Formula	Symmetry	System	Functional	Result
huntite-type YSc$_3$B$_4$O$_{12}$	-	-	MACE-MPA-0+D3(BJ) (machine-learned potential)	volume 10.9 Å³/atom
Ge$_2$SbAlTe$_5$	P3m1, trigonal	P = 0.5 GPa	rev-vdW-DF2	change in volume -1.254 %